the gas-phase dissociative ionization e⁻ + Al(NEtMe2) → Al + NEtMe2⁺ + 2 e⁻; PBE0-D3(BJ)//ωB97X-D3(BJ) (remark: not checked against measurements); Eth (thermochemical, 0 K): 8.17 eV
gas-phase NH₃⁺ formation via e⁻ + SiCl(NH₃) → SiCl + NH₃⁺ + 2e⁻; PBE0-D3(BJ)//ωB97X-D3(BJ) (remark: not checked against measurements); Eth (thermochemical, 0 K): 10.97 eV